crystal & symmetry & system & method & result \\
\hline
triclinic Ti$_4$Cd$_3$MgN$_8$ & P1 & - & PET-OMat-S+D3(BJ) (machine-learned potential) & compression modulus 143 GPa \\
tetragonal Sn$_4$AgPd (101) surface & P4/mmm & 3.8 Å film & r2SCAN meta-GGA & average distance from each atom to its closest neighbor 2.753 Å; slab thickness between the outermost nuclei 1.744 Å; smallest interatomic separation 2.701 Å \\